crystal  case  functional  remark  core-level Si 2p binding-energy shift (relative to the same atom without the defect) [eV]  initial-state part of the Si 2p shift (relative to the same atom without the defect) [eV]  final-state (screening) part of the Si 2p shift (relative to the same atom without the defect) [eV]
SiO2 layer on the (111) surface of silicon  Si atom (bonded to 4 O at 1.58 to 1.65 Å; 3.1 Å from the defect's centre; 4.7 Å into the amorphous SiO2 from the interface) at interstitial H (charge +1; 5.1 Å into the amorphous SiO2 from the interface) in a stack  PBEsol ΔSCF on HSE06 geometries  atoms' shifts narrowly missed their lab check; one small model of the interface; the frozen core made Si's shifts 12% too large in test molecules  0.72  0.76  -0.04